Simulation summary

crystal	case	theory	remark	result
gaseous SiMe3I	name: iodotrimethylsilane	binary-encounter-Bethe (BEB) theory on G0W0 levels//ωB97X-D3(BJ)	not checked against measurements	electron-impact ionization rate coefficient (Maxwellian electrons, kT = 2 eV) 6.8e-16 m³/s; electron-impact ionization rate coefficient (Maxwellian electrons, kT = 3 eV) 5.1e-15 m³/s; electron-impact ionization rate coefficient (Maxwellian electrons, kT = 5 eV) 3.1e-14 m³/s; electron-impact ionization rate coefficient (Maxwellian electrons, kT = 10 eV) 1.5e-13 m³/s
gaseous HfI4	name: hafnium tetraiodide	binary-encounter-Bethe (BEB) theory on G0W0 levels//ωB97X-D3(BJ)	not checked against measurements	electron-impact ionization rate coefficient (Maxwellian electrons, kT = 2 eV) 1.3e-15 m³/s; electron-impact ionization rate coefficient (Maxwellian electrons, kT = 3 eV) 9.9e-15 m³/s; electron-impact ionization rate coefficient (Maxwellian electrons, kT = 5 eV) 5.6e-14 m³/s; electron-impact ionization rate coefficient (Maxwellian electrons, kT = 10 eV) 2.4e-13 m³/s
gaseous W(CO)4(NCMe)	name: (acetonitrile)tetracarbonyltungsten	binary-encounter-Bethe (BEB) theory on G0W0 levels//ωB97X-D3(BJ)	not checked against measurements	electron-impact ionization rate coefficient (Maxwellian electrons, kT = 2 eV) 1.1e-15 m³/s; electron-impact ionization rate coefficient (Maxwellian electrons, kT = 3 eV) 6.3e-15 m³/s; electron-impact ionization rate coefficient (Maxwellian electrons, kT = 5 eV) 3.4e-14 m³/s; electron-impact ionization rate coefficient (Maxwellian electrons, kT = 10 eV) 1.7e-13 m³/s
gaseous TeH(hmds)	name: (bis(trimethylsilyl)amido)hydridotellurium	binary-encounter-Bethe (BEB) theory on Hartree-Fock orbitals with an ωB97M-V threshold	not checked against measurements	electron-impact ionization rate coefficient (Maxwellian electrons, kT = 2 eV) 1.1e-15 m³/s; electron-impact ionization rate coefficient (Maxwellian electrons, kT = 3 eV) 7.2e-15 m³/s; electron-impact ionization rate coefficient (Maxwellian electrons, kT = 5 eV) 4.4e-14 m³/s; electron-impact ionization rate coefficient (Maxwellian electrons, kT = 10 eV) 2.2e-13 m³/s
gaseous Si(OMe)3(acac)	name: (acetylacetonato)trimethoxysilane	binary-encounter-Bethe (BEB) theory on G0W0 levels//ωB97X-D3(BJ)	not checked against measurements	electron-impact ionization rate coefficient (Maxwellian electrons, kT = 2 eV) 6.5e-16 m³/s; electron-impact ionization rate coefficient (Maxwellian electrons, kT = 3 eV) 5.6e-15 m³/s; electron-impact ionization rate coefficient (Maxwellian electrons, kT = 5 eV) 3.8e-14 m³/s; electron-impact ionization rate coefficient (Maxwellian electrons, kT = 10 eV) 2.1e-13 m³/s
gaseous Ge(O)H2	name: dihydridooxogermanium	binary-encounter-Bethe (BEB) theory on G0W0 levels//ωB97X-D3(BJ)	not checked against measurements	electron-impact ionization rate coefficient (Maxwellian electrons, kT = 2 eV) 1.4e-16 m³/s; electron-impact ionization rate coefficient (Maxwellian electrons, kT = 3 eV) 1.2e-15 m³/s; electron-impact ionization rate coefficient (Maxwellian electrons, kT = 5 eV) 8.3e-15 m³/s; electron-impact ionization rate coefficient (Maxwellian electrons, kT = 10 eV) 4.3e-14 m³/s
gaseous AsMe2(NEt2)	name: (diethylamino)dimethylarsine	binary-encounter-Bethe (BEB) theory on Hartree-Fock orbitals with an ωB97M-V threshold	not checked against measurements	electron-impact ionization rate coefficient (Maxwellian electrons, kT = 2 eV) 8.4e-16 m³/s; electron-impact ionization rate coefficient (Maxwellian electrons, kT = 3 eV) 5.5e-15 m³/s; electron-impact ionization rate coefficient (Maxwellian electrons, kT = 5 eV) 3.2e-14 m³/s; electron-impact ionization rate coefficient (Maxwellian electrons, kT = 10 eV) 1.6e-13 m³/s
gaseous WSCl4	name: tetrachlorosulfidotungsten	binary-encounter-Bethe (BEB) theory on G0W0 levels//ωB97X-D3(BJ)	not checked against measurements	electron-impact ionization rate coefficient (Maxwellian electrons, kT = 2 eV) 4.5e-16 m³/s; electron-impact ionization rate coefficient (Maxwellian electrons, kT = 3 eV) 4.3e-15 m³/s; electron-impact ionization rate coefficient (Maxwellian electrons, kT = 5 eV) 3.1e-14 m³/s; electron-impact ionization rate coefficient (Maxwellian electrons, kT = 10 eV) 1.6e-13 m³/s
gaseous PH3	name: phosphine	binary-encounter-Bethe (BEB) theory on G0W0 levels//ωB97X-D3(BJ)	not checked against measurements	electron-impact ionization rate coefficient (Maxwellian electrons, kT = 2 eV) 1.4e-16 m³/s; electron-impact ionization rate coefficient (Maxwellian electrons, kT = 3 eV) 1.2e-15 m³/s; electron-impact ionization rate coefficient (Maxwellian electrons, kT = 5 eV) 7.9e-15 m³/s; electron-impact ionization rate coefficient (Maxwellian electrons, kT = 10 eV) 4e-14 m³/s
gaseous CF3O	name: trifluoromethoxy radical	binary-encounter-Bethe (BEB) theory on G0W0 levels//ωB97X-D3(BJ)	not checked against measurements	electron-impact ionization rate coefficient (Maxwellian electrons, kT = 2 eV) 1e-17 m³/s; electron-impact ionization rate coefficient (Maxwellian electrons, kT = 3 eV) 1.9e-16 m³/s; electron-impact ionization rate coefficient (Maxwellian electrons, kT = 5 eV) 2.5e-15 m³/s; electron-impact ionization rate coefficient (Maxwellian electrons, kT = 10 eV) 2.3e-14 m³/s
gaseous Ti(iPr)Cl3	name: trichloro(isopropyl)titanium	binary-encounter-Bethe (BEB) theory on G0W0 levels//ωB97X-D3(BJ)	not checked against measurements	electron-impact ionization rate coefficient (Maxwellian electrons, kT = 2 eV) 3.9e-16 m³/s; electron-impact ionization rate coefficient (Maxwellian electrons, kT = 3 eV) 3.8e-15 m³/s; electron-impact ionization rate coefficient (Maxwellian electrons, kT = 5 eV) 2.8e-14 m³/s; electron-impact ionization rate coefficient (Maxwellian electrons, kT = 10 eV) 1.5e-13 m³/s
gaseous SrI2	name: strontium diiodide	binary-encounter-Bethe (BEB) theory on G0W0 levels//ωB97X-D3(BJ)	not checked against measurements	electron-impact ionization rate coefficient (Maxwellian electrons, kT = 2 eV) 1.4e-15 m³/s; electron-impact ionization rate coefficient (Maxwellian electrons, kT = 3 eV) 9.1e-15 m³/s; electron-impact ionization rate coefficient (Maxwellian electrons, kT = 5 eV) 4.4e-14 m³/s; electron-impact ionization rate coefficient (Maxwellian electrons, kT = 10 eV) 1.7e-13 m³/s
gaseous SeF4	name: selenium tetrafluoride	binary-encounter-Bethe (BEB) theory on G0W0 levels//ωB97X-D3(BJ)	not checked against measurements	electron-impact ionization rate coefficient (Maxwellian electrons, kT = 2 eV) 2.2e-17 m³/s; electron-impact ionization rate coefficient (Maxwellian electrons, kT = 3 eV) 3.6e-16 m³/s; electron-impact ionization rate coefficient (Maxwellian electrons, kT = 5 eV) 4.1e-15 m³/s; electron-impact ionization rate coefficient (Maxwellian electrons, kT = 10 eV) 3.2e-14 m³/s
gaseous BH	name: boron monohydride	binary-encounter-Bethe (BEB) theory on G0W0 levels//ωB97X-D3(BJ)	not checked against measurements	electron-impact ionization rate coefficient (Maxwellian electrons, kT = 2 eV) 1.7e-16 m³/s; electron-impact ionization rate coefficient (Maxwellian electrons, kT = 3 eV) 1.1e-15 m³/s; electron-impact ionization rate coefficient (Maxwellian electrons, kT = 5 eV) 6e-15 m³/s; electron-impact ionization rate coefficient (Maxwellian electrons, kT = 10 eV) 2.6e-14 m³/s
gaseous Cr(CO)5	name: pentacarbonylchromium	binary-encounter-Bethe (BEB) theory on G0W0 levels//ωB97X-D3(BJ)	not checked against measurements	electron-impact ionization rate coefficient (Maxwellian electrons, kT = 2 eV) 6.3e-16 m³/s; electron-impact ionization rate coefficient (Maxwellian electrons, kT = 3 eV) 3.8e-15 m³/s; electron-impact ionization rate coefficient (Maxwellian electrons, kT = 5 eV) 2.2e-14 m³/s; electron-impact ionization rate coefficient (Maxwellian electrons, kT = 10 eV) 1.1e-13 m³/s
gaseous HfCp2(NH2)	name: amidobis(cyclopentadienyl)hafnium	binary-encounter-Bethe (BEB) theory on G0W0 levels//ωB97X-D3(BJ)	not checked against measurements	electron-impact ionization rate coefficient (Maxwellian electrons, kT = 2 eV) 3.4e-15 m³/s; electron-impact ionization rate coefficient (Maxwellian electrons, kT = 3 eV) 1.5e-14 m³/s; electron-impact ionization rate coefficient (Maxwellian electrons, kT = 5 eV) 6.7e-14 m³/s; electron-impact ionization rate coefficient (Maxwellian electrons, kT = 10 eV) 2.8e-13 m³/s
gaseous IrMeCl3	name: trichloro(methyl)iridium	binary-encounter-Bethe (BEB) theory on G0W0 levels//ωB97X-D3(BJ)	not checked against measurements	electron-impact ionization rate coefficient (Maxwellian electrons, kT = 2 eV) 5e-16 m³/s; electron-impact ionization rate coefficient (Maxwellian electrons, kT = 3 eV) 4.2e-15 m³/s; electron-impact ionization rate coefficient (Maxwellian electrons, kT = 5 eV) 2.8e-14 m³/s; electron-impact ionization rate coefficient (Maxwellian electrons, kT = 10 eV) 1.4e-13 m³/s
gaseous Hf(NEtMe)3	name: tris(ethylmethylamido)hafnium	binary-encounter-Bethe (BEB) theory on G0W0 levels//ωB97X-D3(BJ)	not checked against measurements	electron-impact ionization rate coefficient (Maxwellian electrons, kT = 2 eV) 3.3e-15 m³/s; electron-impact ionization rate coefficient (Maxwellian electrons, kT = 3 eV) 1.6e-14 m³/s; electron-impact ionization rate coefficient (Maxwellian electrons, kT = 5 eV) 7.3e-14 m³/s; electron-impact ionization rate coefficient (Maxwellian electrons, kT = 10 eV) 3.2e-13 m³/s
gaseous ZrOF2	name: difluorooxozirconium	binary-encounter-Bethe (BEB) theory on Hartree-Fock orbitals with an ωB97M-V threshold	not checked against measurements	electron-impact ionization rate coefficient (Maxwellian electrons, kT = 2 eV) 6.1e-17 m³/s; electron-impact ionization rate coefficient (Maxwellian electrons, kT = 3 eV) 6.7e-16 m³/s; electron-impact ionization rate coefficient (Maxwellian electrons, kT = 5 eV) 5.6e-15 m³/s
gaseous AsOF2	name: difluorooxoarsenic	binary-encounter-Bethe (BEB) theory on G0W0 levels//ωB97X-D3(BJ)	not checked against measurements	electron-impact ionization rate coefficient (Maxwellian electrons, kT = 2 eV) 3.8e-17 m³/s; electron-impact ionization rate coefficient (Maxwellian electrons, kT = 3 eV) 5e-16 m³/s; electron-impact ionization rate coefficient (Maxwellian electrons, kT = 5 eV) 4.7e-15 m³/s; electron-impact ionization rate coefficient (Maxwellian electrons, kT = 10 eV) 3.3e-14 m³/s
gaseous SbH(NEtMe)2	name: bis(ethylmethylamido)hydridoantimony	binary-encounter-Bethe (BEB) theory on Hartree-Fock orbitals with an ωB97M-V threshold	not checked against measurements	electron-impact ionization rate coefficient (Maxwellian electrons, kT = 2 eV) 9.2e-16 m³/s; electron-impact ionization rate coefficient (Maxwellian electrons, kT = 3 eV) 6.1e-15 m³/s; electron-impact ionization rate coefficient (Maxwellian electrons, kT = 5 eV) 3.6e-14 m³/s; electron-impact ionization rate coefficient (Maxwellian electrons, kT = 10 eV) 1.8e-13 m³/s
gaseous Ga(OEt)3	name: triethoxogallium	binary-encounter-Bethe (BEB) theory on G0W0 levels//ωB97X-D3(BJ)	not checked against measurements	electron-impact ionization rate coefficient (Maxwellian electrons, kT = 2 eV) 4.2e-16 m³/s; electron-impact ionization rate coefficient (Maxwellian electrons, kT = 3 eV) 3.9e-15 m³/s; electron-impact ionization rate coefficient (Maxwellian electrons, kT = 5 eV) 2.8e-14 m³/s; electron-impact ionization rate coefficient (Maxwellian electrons, kT = 10 eV) 1.6e-13 m³/s
gaseous Ni(OH)(hfac)	name: (hexafluoroacetylacetonato)(hydroxo)nickel	binary-encounter-Bethe (BEB) theory on Hartree-Fock orbitals with an ωB97M-V threshold	not checked against measurements; its ionization threshold is unsure	electron-impact ionization rate coefficient (Maxwellian electrons, kT = 2 eV) 1.4e-16 m³/s; electron-impact ionization rate coefficient (Maxwellian electrons, kT = 3 eV) 1.3e-15 m³/s; electron-impact ionization rate coefficient (Maxwellian electrons, kT = 5 eV) 1.1e-14 m³/s; electron-impact ionization rate coefficient (Maxwellian electrons, kT = 10 eV) 7.7e-14 m³/s
gaseous SiF2ClI	name: chlorodifluoroiodosilane	binary-encounter-Bethe (BEB) theory on G0W0 levels//ωB97X-D3(BJ)	not checked against measurements	electron-impact ionization rate coefficient (Maxwellian electrons, kT = 2 eV) 2.5e-16 m³/s; electron-impact ionization rate coefficient (Maxwellian electrons, kT = 3 eV) 2.2e-15 m³/s; electron-impact ionization rate coefficient (Maxwellian electrons, kT = 5 eV) 1.6e-14 m³/s; electron-impact ionization rate coefficient (Maxwellian electrons, kT = 10 eV) 8.4e-14 m³/s
gaseous SeOF3	name: trifluorooxoselenium	binary-encounter-Bethe (BEB) theory on G0W0 levels//ωB97X-D3(BJ)	not checked against measurements	electron-impact ionization rate coefficient (Maxwellian electrons, kT = 2 eV) 3.1e-17 m³/s; electron-impact ionization rate coefficient (Maxwellian electrons, kT = 3 eV) 4.5e-16 m³/s; electron-impact ionization rate coefficient (Maxwellian electrons, kT = 5 eV) 4.7e-15 m³/s; electron-impact ionization rate coefficient (Maxwellian electrons, kT = 10 eV) 3.5e-14 m³/s
gaseous TaCl	name: tantalum monochloride	binary-encounter-Bethe (BEB) theory on G0W0 levels//ωB97X-D3(BJ)	not checked against measurements; a ground state's spin is unsure	electron-impact ionization rate coefficient (Maxwellian electrons, kT = 2 eV) 1.4e-15 m³/s; electron-impact ionization rate coefficient (Maxwellian electrons, kT = 3 eV) 7e-15 m³/s; electron-impact ionization rate coefficient (Maxwellian electrons, kT = 5 eV) 3e-14 m³/s; electron-impact ionization rate coefficient (Maxwellian electrons, kT = 10 eV) 1.1e-13 m³/s
gaseous CF3CO	name: trifluoroacetyl radical	binary-encounter-Bethe (BEB) theory on G0W0 levels//ωB97X-D3(BJ)	not checked against measurements	electron-impact ionization rate coefficient (Maxwellian electrons, kT = 2 eV) 4.4e-17 m³/s; electron-impact ionization rate coefficient (Maxwellian electrons, kT = 3 eV) 4.6e-16 m³/s; electron-impact ionization rate coefficient (Maxwellian electrons, kT = 5 eV) 4.2e-15 m³/s; electron-impact ionization rate coefficient (Maxwellian electrons, kT = 10 eV) 3.2e-14 m³/s
gaseous Ag(CNMe)	name: (methyl isocyanide)silver	binary-encounter-Bethe (BEB) theory on G0W0 levels//ωB97X-D3(BJ)	not checked against measurements	electron-impact ionization rate coefficient (Maxwellian electrons, kT = 2 eV) 2.3e-15 m³/s; electron-impact ionization rate coefficient (Maxwellian electrons, kT = 3 eV) 8.8e-15 m³/s; electron-impact ionization rate coefficient (Maxwellian electrons, kT = 5 eV) 3.2e-14 m³/s; electron-impact ionization rate coefficient (Maxwellian electrons, kT = 10 eV) 1.2e-13 m³/s
gaseous MoF5Cl	name: chloropentafluoromolybdenum	binary-encounter-Bethe (BEB) theory on G0W0 levels//ωB97X-D3(BJ)	not checked against measurements	electron-impact ionization rate coefficient (Maxwellian electrons, kT = 2 eV) 5.5e-17 m³/s; electron-impact ionization rate coefficient (Maxwellian electrons, kT = 3 eV) 7.9e-16 m³/s; electron-impact ionization rate coefficient (Maxwellian electrons, kT = 5 eV) 8.1e-15 m³/s; electron-impact ionization rate coefficient (Maxwellian electrons, kT = 10 eV) 5.9e-14 m³/s
gaseous RuCpCl(CO)	name: carbonylchloro(cyclopentadienyl)ruthenium	binary-encounter-Bethe (BEB) theory on G0W0 levels//ωB97X-D3(BJ)	not checked against measurements	electron-impact ionization rate coefficient (Maxwellian electrons, kT = 2 eV) 1e-15 m³/s; electron-impact ionization rate coefficient (Maxwellian electrons, kT = 3 eV) 6.9e-15 m³/s; electron-impact ionization rate coefficient (Maxwellian electrons, kT = 5 eV) 3.8e-14 m³/s; electron-impact ionization rate coefficient (Maxwellian electrons, kT = 10 eV) 1.8e-13 m³/s
gaseous HfF2(NMe2)	name: (dimethylamido)difluorohafnium	binary-encounter-Bethe (BEB) theory on G0W0 levels//ωB97X-D3(BJ)	not checked against measurements	electron-impact ionization rate coefficient (Maxwellian electrons, kT = 2 eV) 7.7e-16 m³/s; electron-impact ionization rate coefficient (Maxwellian electrons, kT = 3 eV) 4.3e-15 m³/s; electron-impact ionization rate coefficient (Maxwellian electrons, kT = 5 eV) 2.2e-14 m³/s; electron-impact ionization rate coefficient (Maxwellian electrons, kT = 10 eV) 1e-13 m³/s
gaseous BeI2	name: beryllium diiodide	binary-encounter-Bethe (BEB) theory on G0W0 levels//ωB97X-D3(BJ)	not checked against measurements	electron-impact ionization rate coefficient (Maxwellian electrons, kT = 2 eV) 5.8e-16 m³/s; electron-impact ionization rate coefficient (Maxwellian electrons, kT = 3 eV) 4.5e-15 m³/s; electron-impact ionization rate coefficient (Maxwellian electrons, kT = 5 eV) 2.6e-14 m³/s; electron-impact ionization rate coefficient (Maxwellian electrons, kT = 10 eV) 1.1e-13 m³/s